Computed values

Calculations on an I atom (bonded to 2 Ni of the surface) of reacted HfI4 (split into HfI2 (on Ni and Si), I (on Ni) and I (on Si)) on bare Pnma-NiSi(010) (shortest cell edge along b) (coverage = 0.89/nm2) with r2SCAN ΔSCF on r2SCAN+rVV10 geometries (remark: its lab check passed, but had no case like this; the thin slab distorts; the surface is metastable, as it has a lower form; other products may be lower) yield an E_B(I 3d5/2) (E_F = 0, calibrated to one experimental line) of 618.86 eV.